| crystal | symmetry | functional | E_form [eV atom⁻¹] |
|---|---|---|---|
| Ca2BrClF2 | P4mm, no. 99 | r2SCAN+rVV10 | -3.5 |
| Ba2MnP2 | Ibam, no. 72 | r2SCAN+rVV10 | -1.2 |
| Ti3TaAl2C2 | P3m1, no. 156 | r²SCAN | -0.8 |
| VCoSi | P2_1/m, no. 11 | r²SCAN | -0.5 |
| CrCo2Rh | I-4m2, no. 119 | r²SCAN | 0.0 |
| Ba2RhIrSi2 | P-4m2, no. 115 | r2SCAN+rVV10 | -0.8 |
| AgTi4S8 | F-43m, no. 216 | r²SCAN | -1.4 |
| Cs6Au3BrCl2 | C2/m, no. 12 | r2SCAN+rVV10 | -1.2 |